First-principles data

Formula & Space group & Case & Method & Remark & Surface formation energy [J m-2] \\
\hline
magnesium aluminum tantalum oxide (MgAl$_{2}$Ta$_{2}$O$_{9}$) & Cc & (100) surface & r²SCAN & may be polar & 1.46 \\
MgO$_{6}$Sr$_{2}$Te (121) & I4/m & - & r²SCAN & - & 1.47 \\
intermetallic Mo$_{2}$Zn$_{3}$Ga (20$\bar{2}$1) & P6$_{3}$/mmc & - & r²SCAN & - & 1.90 \\
Br$_{3}$F$_{13}$Sr$_{2}$ (001) & P$\bar{1}$ & - & r²SCAN & - & 0.17 \\